DFT (r2SCAN) gives Ge2MgO6Zn (space group Pmc21) (remark: doubtful: it includes the strain energy of another functional's geometry) a formation enthalpy of -2.0 eV/atom.

CHGNet 0.3.0 (machine-learned potential) predicts that Br2Cd3Cl2F2 (space group Fmmm) (+1% strain along [001], no Poisson relaxation) has a total energy per atom referenced to zero strain of 0.476 meV atom⁻¹ and a uniaxial stress (+ tensile, − compressive) of 0.557 GPa.